Computed values

Calculations on LaNiZnGa2 in Imm2 with DFT-r2SCAN yield an optical absorption per unit volume of a small spherical particle in water between 400 and 700 nm of 18 μm²/μm³ and an optical absorption per unit volume of a small spherical particle in water between 700 and 1350 nm of 5.7 μm²/μm³.

Calculations on Hf2B3 in Cmcm with DFT-r2SCAN yield a hafnium 5d density of states at the Fermi energy per eV per hafnium atom of 0.45 and a boron 2p density of states at the Fermi energy per eV per boron atom of 0.072.